Q: What does GGA-PBEsol give for trigonal Au3Sb4Sn2 (P-3m1, no. 164) (remark: doubtful)?
A: The density is 9.533 g/cm³.

Q: What does GGA-PBEsol give for monoclinic Pb2ZrGeN4 (Cm, no. 8)?
A: The lattice constant a is 9.649 Å, the lattice constant b is 5.929 Å, the lattice constant c is 5.408 Å, the density is 8.119 g/cm³, the mean distance to the nearest neighbour is 2.005 Å and the β of the conventional cell is 123.0 °.

Task: estimate the GGA-PBE result for rhombohedral ordered InTe0.5S0.5 (R-3m, no. 166) (0.5 GPa).
Answer: density of states within about 0.2 eV of the Fermi level 0.514 states/eV per atom and mean Fermi velocity 6.900 10⁵ m/s

Q: What does SevenNet-l3i5 (machine-learned potential) give for SrScIr4 (F-43m) (remark: without LO-TO splitting)?
A: The highest zone-center phonon is 184 cm⁻¹.

Task: estimate the GGA-PBE result for monoclinic ordered Sc0.8In0.2N (C2/m, no. 12).
Answer: calculated smallest direct gap 1.336 eV

Task: estimate the r²SCAN result for monoclinic Hf2V2Si3Ge (Pm, no. 6) (biaxial ε∥ = +2.4%, (001) plane).
Answer: volume 15.7 Å³ per atom

Q: What does GGA-PBE give for B20 cobalt monosilicide (P213, no. 198) (uniaxial [001] strain of +1%)?
A: The volume is 10.9 Å³ per atom.

Q: What does PBE0@PBE give for cubic CdZnIn4O8 (F-43m, no. 216)?
A: The calculated smallest direct gap is 3.387 eV.